{"formula": "Si(100)-(2×1), with one Br on each dimer atom", "case": "etch step (*Si)2(*SiBr)SiBr + H2O(g) → (*Si)2(*SiBr)Si(OH) + HBr(g) (H2O replacing Br), 1.18 nm² cell", "xc": "rev-vdW-DF2//r2SCAN+rVV10", "remark": "r2SCAN+rVV10 missed its lab check on barriers; a higher saddle may lie on the way; the saddle covers only a later part of the step; the saddle covers only part of the step; the saddle may be that of another motion", "backward barrier from the surface-bound products [eV]": 0.65}